bilayer of α-In2Se3 (fourfold side down) on α-In2Se3 (fourfold side up) midway between AcBbA BcCaB and AcBbA CaAbC stacking, at 0.5 GPa vertical pressure, sites listed from the bottom up, capitals for anions by rev-vdW-DF2 (remark: not checked against measurements; a layer's own planes slip at some shifts, so it may keep its form only by symmetry; sensitive to the choice of valence shells) -> energy (enthalpy) relative to AcBbA BcCaB stacking 26.64 meV per unit cell, vdW gap d_vdW (atomic plane to atomic plane) 3.075 Å